DFT results

zincblende indium phosphide (space group F-43m), V_In–O_P, charge -1, spin 1/2, about Cs symmetry, nucleus: P with 3 In at 2.51 to 2.53 Å, 3.98 Å from the atom with the most spin, mean of 2 alike by DD-PBE0 on HSE06 geometries (remark: the isotropic part lacks core polarization) -> isotropic ³¹P hyperfine coupling constant 69.1 MHz, anisotropic part of the ³¹P hyperfine tensor, (A∥ − a_iso)/2 10.1 MHz